Calculated properties

Crystal & Symmetry & Case & Method & Result \\
\hline
Sc2SeS2 & C2/m & temperature: 300, bands: hse06, carriers: holes, doping: 19 & AMSET (r2SCAN's bands fitted to HSE06's, with spin-orbit coupling) & AMSET hole drift mobility at T = 300 K 99.5 cm² V⁻¹ s⁻¹; hole drift mobility along the second-best axis at T = 300 K from AMSET 77 cm² V⁻¹ s⁻¹; fraction of hole scattering due to polar phonons in the pure crystal at 300 K 99 %; polar optical phonon scattering rate of holes in the pure crystal at 300 K 42.5 per ps; hole mobility at p = 10¹⁹ cm⁻³ and 300 K (AMSET) 104 cm² V⁻¹ s⁻¹; σ (p = 10¹⁹ cm⁻³, 300 K, AMSET) 166 S/cm \\
YAgTe2 & P-421m & - & DD-r2SCANH with spin-orbit coupling & DD-r2SCANH minimum direct gap minus fundamental gap 0.03 eV \\
D022 niobium trialuminide & I4/mmm & - & r2SCAN+rVV10 & spin polarization of the current (negative for minority spin) 0.00 %; rms Fermi velocity 3.36 10⁵ m/s; minimum directional plasma frequency 1.55 eV; ρλ product 77.1 10⁻¹⁶ Ω m²; (ρλ)_min (best transport axis) 63.6 10⁻¹⁶ Ω m²; ρλ along the worst axis 86.2 10⁻¹⁶ Ω m² \\
Fe2AsP & Pmc21 & - & DFT-r2SCAN & modulus of elasticity in shear 110 GPa; Young's modulus E 252 GPa \\
Ti3Co4Ga & R-3m & - & DFT-r2SCAN & ΔHf -0.47 eV/atom \\
YNiGa4 & Cmcm & - & r2SCAN, from the Fermi surface & ⟨ωp⟩ 4.78 eV \\
γ′-tetrairon mononitride & - & - & Meep, on r2SCAN & WGP extinction ratio at 193 nm 24.0 dB; wire-grid transmission for the passed polarisation at 193 nm 29 % \\
Fe4Ni & R-3m & - & DFT-r2SCAN & ρ 8.06 g cm⁻³; E_hull (compound itself excluded from the hull) 21 meV/atom; cohesion energy 4.69 eV/atom; DOS at the Fermi level 0.59 per eV per atom \\
Cu2InS3 & Cc & temperature: 300 & DFT-r2SCAN & 4-phonon to total scattering rate ratio for heat-carrying modes (phonon BTE, r2SCAN, 300 K) 17.9 %; Λ at κ_cum/κL = 0.5 (r2SCAN phonon BTE, 300 K) 207.7 nm \\
Ta4MoC4 (310) surface & I4/m & - & DFT-r2SCAN & electron work function 3.69 eV \\
Fe5Ir3 & Cmmm & - & DFT-r2SCAN & largest local moment 3.28 Bohr magnetons; volume magnetization μ0M 2.04 T; absolute spin polarisation at the Fermi level 37 %; magnetic energy difference ΔE = E_other − EFM (lowest-energy other order) 115 meV per magnetic atom \\
Sr3Ga2P4 & C2/c & - & DFT-r2SCAN & lattice thermal conductivity along the most conductive direction at 300 K (BTE, r2SCAN) 2.59 W/m-K \\